DFT results

rev-vdW-DF2 run on amorphous InGaZnO₄ with a surface OH density of 6.9 nm⁻², band of the C-C stretch of CH3 bonded to C (mixed with the O-C stretch of CH2 bonded to C and O; the higher in wavenumber of 2 such; one mode per cell) at the reacting site after the step O-H* + Si(OEt)4 → O-Si(OEt)3* + EtOH, slab model with a cell area of 1.2 nm² (remark: not checked against measurements; one small patch, and a learned potential made the glass; the product may have lower forms) finished: absolute IR intensity A per cell (E-field perpendicular to the surface) = 1.4 km/mol
HSE06 ΔSCF on r2SCAN+rVV10 geometries run on amorphous SiO2 with 4.1 Si-CH3 per nm², C atom (in C11H20O2; bonded to 4 C; one of 2 alike) of reacted 2,2,6,6-tetramethyl-3,5-heptanedione (enol) (turned into C12H23O2 (with CH3 from the slab, on Si)), coverage 0.34 per nm² (remark: not checked against measurements; one small patch, and a learned potential made the glass; other products may be lower) finished: core-level C 1s binding-energy shift (relative to C bonded to 4 C in gaseous Hthd, a mean over 2 such atoms) = -1.15 eV
LDA on r2SCAN+rVV10 geometries run on a free-standing (112) film of 8 cation layers cut from tetragonal (P42/nmc) ZrO2, indexed on a 3.6 × 3.6 × 5.2 Å cell, with 3 × (O replaced by NH) on each face per 37 Å² cell (remark: not checked against measurements; the bare film is only metastable) finished: energy per O-to-NH exchange on the clean film by reaction with NH₃ and loss of H₂O (products minus reactants) = 0.802 eV
DFT-PBEsol run on (Sc, H)-codoped Pbcn HfO₂ with 3.12% of the cations replaced by Sc and 1.56% of the anions by H, relaxed lattice parameters and positions (zero stress), one Hf₃₁ScO₆₃H SQS, no configurational averaging (remark: not checked against measurements) finished: min(apc, bpc, cpc) = 4.907 Å, intermediate pseudocubic lattice constant = 5.198 Å, largest pseudocubic lattice parameter = 5.708 Å
DFT (r2SCAN) run on alpha-GaN, Zn-In pair (Zn_{Ga}–In_{Ga}), overall spin moment 1 μB when the defect charge is 0, 0 μB when it is -1 finished: total mass-weighted distortion ΔQ (0/-1) = 0.53 amu^½ Å, maximum atomic displacement between charge states 0 and -1 = 0.02 Å
r2SCAN+rVV10 run on Nb(110) surface carrying 9.8 adsorbed fluorine atoms per nm², with no termination before adsorption, removal of one surface atom as NbF3(g), in-plane supercell area: 0.92 nm2 (remark: not checked against measurements; an upper bound) finished: energy cost of removal at the easiest site found, with any ligands abstracted from the surface = 8.04 eV
DFT (r2SCAN) run on amorphous gallium zinc oxide with an atomic Ga:Zn ratio of 2:1, O atom (neighbours Ga at 1.91 Å (which has 4 O), Ga at 1.97 Å (4 O), Ga at 2.09 Å (5 O), Zn at 2.25 Å (4 O); 2.0 Å from the defect) at an O vacancy (charge +2; the missing O was bonded to 2 Ga and 1 Zn; nearest metals Zn at 1.9 Å, Ga at 1.9 Å, Ga at 3.0 Å, Zn at 3.3 Å and Ga at 3.5 Å) (remark: such values missed their lab check; a learned potential made the glass) finished: ¹⁷O QCC (C_Q) = -3.02 MHz, EFG asymmetry parameter η = 0.31
r2SCAN+rVV10//rev-vdW-DF2 run on the reaction Si2Cl6* → SiCl2SiCl3* + Cl* on Si-terminated IrSi(011) (axes b < a < c) precovered with 19.1 Ir per nm², 1.57 nm² cell (remark: the same calculation in rev-vdW-DF2 missed its lab check on clean surfaces' barriers; the surface itself rearranges; the saddle is mainly another motion than the bond's breaking; it binds differently on the clean surface) finished: transition-state energy relative to that on the clean surface, both referenced to the gas phase = -1.11 eV